HSE run on interstitial H at the Σ5 (210)[001] symmetric tilt grain boundary in diamond-cubic Si, q = +1, boundary area per solute 0.99 nm² (remark: not checked against measurements; no finite-size charge correction) finished: segregation energy from an interstitial site in bulk Si (negative if bound) (most stable site) = -0.36 eV